Calculations on CaMg2WN4 [Pmn21] with HSE06 yield a theoretical least direct gap of 4.61 eV and a theoretical band gap with spin-orbit coupling of 4.39 eV. Calculations on Zn3InAlO6 [R3m] with HSE06 yield a theoretical least direct gap of 3.11 eV. In experiments on Cs2Te (Pnma), the band gap is 3.3 eV. Calculations on caesium telluride (Cs2Te) [Pnma] with HSE06 yield a theoretical least direct gap of 2.65 eV. With HSE06, we obtain for RaPo [Fm-3m] a theoretical least direct gap of 2.21 eV. With r²SCAN+U, we obtain for Ba2ZnNpO6 [Fm-3m] a theoretical least direct gap of 2.54 eV. With HSE06, we obtain for VWReSe3S3 [P63] a theoretical least direct gap of 1.29 eV and a theoretical band gap with spin-orbit coupling of 1.22 eV. With HSE06, we obtain for Mg2AlSbN4 [I-4] a theoretical least direct gap of 3.31 eV and a theoretical band gap with spin-orbit coupling of 3.31 eV. Calculations on Cu3Ge5P6 [I-43m] with HSE06 yield a theoretical least direct gap of 1.13 eV. Calculations on BaTiOF4 [Pc] with r²SCANh yield a theoretical least direct gap of 5.67 eV and a density of 4.73 g/cm³. Calculations on phosphorus oxynitride (PON) [Cc] with HSE06 yield a theoretical least direct gap of 7.01 eV. Calculations on PrFeOS2 [Pbcm] with HSE06 (remark: 4f levels left out) yield a theoretical least direct gap of 1.82 eV. Calculations on Rb4Al2O5 [P21/c] with HSE06 yield a theoretical least direct gap of 4.09 eV. With r²SCAN+U, we obtain for MgMo2O4 [Fd-3m] a theoretical least direct gap of 3.36 eV and a theoretical band gap with spin-orbit coupling of 3.19 eV. With HSE06, we obtain for CaPbZr2O6 [Pmc21] a theoretical least direct gap of 4.46 eV. Calculations on In2Ta4O11 [R-3c] with HSE06 yield a theoretical least direct gap of 2.02 eV. Calculations on AgCd2AlSe4 [I-42m] with HSE06 yield a theoretical least direct gap of 1.86 eV.